Calculated properties

## AlGa3Se3Te in #8
r2SCAN+D4 results
shear modulus μ: 17 GPa
Young's modulus of elasticity: 42 GPa

## Sr5Ga6O14 in P21/c
DFT-r2SCAN results
shear modulus μ: 37 GPa
Young's modulus of elasticity: 100 GPa

## ErHgTl in #186
DFT-r2SCAN results
shear modulus μ: 34 GPa
Young's modulus of elasticity: 87 GPa

## AlGeIr in #216
DFT-r2SCAN results
shear modulus μ: 27 GPa
Young's modulus of elasticity: 76 GPa